When CsMnFeS3 in C2221 is calculated with HSE06, the magnetic moment per atom is 0.0 μ_B/atom.